According to r2SCAN-L, LuLaN2 (space group P4/mmm) has a density of states within about 0.2 eV of the Fermi level of 0.049 states/eV per atom. According to LDA (VWN), fcc Fe (space group Fm-3m) (uniaxially strained by -0.5% along [110]) has a density of states within about 0.2 eV of the Fermi level of 1.219 states/eV per atom, a mean Fermi velocity of 3.165 10⁵ m/s, a spin polarisation near the Fermi level of -22.68 % and a largest spin moment on one atom of 2.448 μB. In the lab, unstrained Fe (fcc, Fm-3m) shows an ordered moment of 0.7 μB (for Fe, metastable fcc phase). According to DFT-PBEsol, NiTi3S6 (space group R-3) (+1.6% (0001) biaxial strain, out-of-plane dimension fixed) has a density of states within about 0.2 eV of the Fermi level of 0.371 states/eV per atom, an energy relative to the unstrained cell of 4.852 meV/atom and a mean in-plane stress, positive in tension of 3.221 GPa. According to DFT (LDA), Nb4Ta3 (space group R3m) (in the Ta3Mo4 lattice) has a density of states within about 0.2 eV of the Fermi level of 1.331 states/eV per atom. According to DFT-PBEsol, GaAuPdBa (space group R3m) (in the BaPdCuGa lattice) has a density of states within about 0.2 eV of the Fermi level of 0.550 states/eV per atom, a mean Fermi velocity of 5.586 10⁵ m/s, a shear modulus (Hill average) of 25.29 GPa, a Young's modulus (Hill average) of 68.24 GPa, an elastic constant C11 of 129.5 GPa and an elastic constant C12 of 65.15 GPa. At the WC level, MoV4Ti (space group F-43m) shows a density of states within about 0.2 eV of the Fermi level of 1.604 states/eV per atom. According to TM, IrSr2Ge (space group R3m) has a density of states within about 0.2 eV of the Fermi level of 0.908 states/eV per atom. At the DFT-r2SCAN level, Al2CoRh2FeMn2 (space group P-4m2) shows a density of states within about 0.2 eV of the Fermi level of 0.394 states/eV per atom, a spin polarisation near the Fermi level of -1.45 % and a largest spin moment on one atom of 3.585 μB. According to DFT-PBEsol, Ti4CoHg3 (space group P4/mmm) (remark: doubtful: it relaxed to a cell whose proportions differ from the given one's by over 8%) has a density of states within about 0.2 eV of the Fermi level of 1.374 states/eV per atom. According to r2SCAN+rVV10, PtGa (space group R-3m) has a density of states within about 0.2 eV of the Fermi level of 0.326 states/eV per atom and a mean Fermi velocity of 9.218 10⁵ m/s. At the WC level, Rb2NaZnF6 (space group I4/mmm) (on the lattice of K2NaZnF6) (remark: doubtful: the average over energy may be far from the value at the Fermi level itself, and can even change the other way) shows a density of states within about 0.2 eV of the Fermi level of 0.905 states/eV per atom. According to DFT (LDA), TiNi5Cu2 (space group I4/mmm) (+1.6% biaxial strain in the (001) plane) (remark: doubtful: the average over energy may be far from the value at the Fermi level itself, and can even change the other way) has a density of states within about 0.2 eV of the Fermi level of 0.629 states/eV per atom. At the HSE03 level, A15 CoV3 (uniaxially strained by +2% along [110]) (remark: doubtful: the average over energy may be far from the value at the Fermi level itself, and can even change the other way) shows a density of states within about 0.2 eV of the Fermi level of 0.410 states/eV per atom. At the DFT-PBEsol level, MnPtZn2 (space group I4/mmm) (at 3 GPa) shows a density of states within about 0.2 eV of the Fermi level of 0.299 states/eV per atom, a mean Fermi velocity of 6.216 10⁵ m/s, a spin polarisation near the Fermi level of -26.09 %, a shear modulus (Hill average) of 67.23 GPa, a Young's modulus (Hill average) of 178.9 GPa and an elastic constant C11 of 272.7 GPa. According to DFT-r2SCAN, Pt6MnCr (space group P4/mmm) (-1% biaxial strain parallel to (110)) has a density of states within about 0.2 eV of the Fermi level of 1.056 states/eV per atom, a spin polarisation near the Fermi level of 42.11 %, a largest spin moment on one atom of 4.064 μB and a mean in-plane stress, positive in tension of -3.629 GPa. According to DFT-r2SCAN, Al5PtCo2Ir2 (space group C2/m) has a density of states within about 0.2 eV of the Fermi level of 0.306 states/eV per atom. According to DFT-HSE06, Pb7Ir2Ca (space group I4/mmm) has a density of states within about 0.2 eV of the Fermi level of 0.426 states/eV per atom. According to DFT-PBEsol, Ni3Pt2CoFe2 (space group Pmmm) has a density of states within about 0.2 eV of the Fermi level of 0.679 states/eV per atom, a spin polarisation near the Fermi level of -44.38 % and a largest spin moment on one atom of 2.918 μB. At the BEEF-vdW level, Pd2SmLiP2 (space group P-3m1) (uniaxially strained by -1.2% along [1-100]) shows a density of states within about 0.2 eV of the Fermi level of 1.448 states/eV per atom, a spin polarisation near the Fermi level of 66.27 % and a largest spin moment on one atom of 5.366 μB. According to DFT-PBEsol, HgPdZrMg (space group F-43m) has a density of states within about 0.2 eV of the Fermi level of 0.528 states/eV per atom, a mean Fermi velocity of 5.060 10⁵ m/s, a shear modulus (Hill average) of 33.27 GPa, a Young's modulus (Hill average) of 91.15 GPa, an elastic constant C11 of 139.9 GPa and an elastic constant C12 of 105.0 GPa. According to DFT-PBEsol, CuPtBa2Sb2 (space group P-6m2) (+3% (0001) biaxial strain, out-of-plane dimension fixed) has a density of states within about 0.2 eV of the Fermi level of 0.521 states/eV per atom, an energy relative to the unstrained cell of 25.88 meV/atom and a mean in-plane stress, positive in tension of 4.533 GPa. At the DFT-r2SCAN level, CoFeSi (space group P63/mmc) shows a density of states within about 0.2 eV of the Fermi level of 0.678 states/eV per atom, a spin polarisation near the Fermi level of -45.62 % and a largest spin moment on one atom of 2.660 μB. At the vdW-DF level, Ir3PtGe2 (space group P-6m2) shows a density of states within about 0.2 eV of the Fermi level of 0.415 states/eV per atom. According to r2SCAN+SOC, FeLuSi (space group P-62m) has a density of states within about 0.2 eV of the Fermi level of 0.709 states/eV per atom, a largest spin moment on one atom of 2.689 μB and a largest orbital moment on one atom, in size of 0.058 μB.